Computed values

At the r2SCAN level, Fe7N2Pt (Fm-3m) shows a largest atomic moment of 3.12 μB, a magnetisation of 2.04 T, a size of the spin polarisation at Fermi level of 46 % and a lead of parallel spins over the best other order of 94 meV per magnetic atom. At the r²SCAN+rVV10 level, the (041) facet of AuOY3 (Cmcm) shows a work function of 3.32 eV. At the r²SCAN, with independent particles level, PdScSn (P-62m) shows a film's extinction coefficient k at 365 nm of 2.74 and a film's refractive index n at 365 nm of 2.64. According to r2SCAN, the (10-12) surface of C40 TaSi2 (P6422) has a work function of 4.87 eV. In experiments on TaSi2 (P6222), the work function is 4.71 eV (298 K). According to r2SCAN, CrNiAs2 (P-3m1) has a density of 7.04 g/cm³, an energy above competing phases of 57 meV/atom, a cohesive energy of 3.76 eV/atom and a states at Fermi level of 0.68 per eV per atom. According to r2SCAN, the (110) surface of Ti4Os5Al (P4/mmm) has a work function of 4.79 eV. At the r2SCAN level, Si2Y3 (P4/mbm) shows a calculated band gap of 0.00 eV. According to r²SCAN+rVV10, the (42-1) facet of B2Fe5 (C2/c) has a surface energy of 2.97 J/m². According to HSE06, hexagonal antiperovskite Ba3BiN has a formation energy of -0.91 eV per atom. According to r²SCAN+rVV10, the (0001) facet of BiSbTe3 (R-3m) has a surface energy of 0.16 J/m². At the r²SCAN+D4 level, SSb4Te2 (R-3m) shows a density of 5.97 g/cm³, an energy above competing phases of 15 meV/atom and a states at Fermi level of 0.01 per eV per atom. At the r2SCAN level, FeNi5P (P4/mmm) shows a formation energy of -0.29 eV per atom. According to r²SCAN+DMFT at 600 K with no U on the anions, paramagnetic, from the conductivity under 0.5 eV, AlTi4N3 (P63/mmc) (double counting: following, bands: r2scan, kelvin: 600, wavelength: 5000) has a plasma energy of the conductivity under 0.5 eV by DMFT of 3.08 eV. At the r²SCAN+rVV10 level, the (110) surface of chalcopyrite BeSiAs2 (I-42d) shows an ionization potential of 5.46 eV. According to HSE06, ZrO2 (P42/nmc) has a formation energy of -3.57 eV per atom. In the lab, ZrO2 (baddeleyite, P21/c) shows a formation enthalpy of -262.7 kcal/mol. At the r²SCAN+U level, CuHgMg14O16 (Pmmm) shows a formation energy of -2.68 eV per atom.